First-principles data

Compound  System  Method  Result
CH₃CHI(ads) on Cl-precovered Ru(0001) with an Cl areal density of 5.9 × 10^14 cm⁻²  surface cell area 1.02 nm²  rev-vdW-DF2  net Bader charge on the adsorbate -0.02 e; work function change on adsorption -0.32 eV; highest harmonic wavenumber of the adsorbate 3049 cm-1
HCO(ads) on F-precovered Rh(111) with an F areal density of 9.9 × 10^14 cm⁻²  surface cell area 1.01 nm²  rev-vdW-DF2  net Bader charge on the adsorbate 0.06 e; work function change on adsorption -0.40 eV; highest harmonic wavenumber of the adsorbate 2903 cm-1
SiH₂Cl₂ at the H-terminated 4H-SiC(0001̄) surface, one H atom per topmost C  1.02 intact molecules per nm²  r2SCAN+rVV10  net Bader charge on the adsorbate 0.00 e; vacuum level shift on adsorption -0.13 eV
SiN(CH₂CH(CH₃)(O))(CH₃)₂ adsorbed on the Ni(111) surface  -  rev-vdW-DF2  net Bader charge on the adsorbate 0.34 e; work function change on adsorption (one adsorbate per 0.85 nm²) -2.62 eV; highest harmonic wavenumber of the adsorbate 3037 cm-1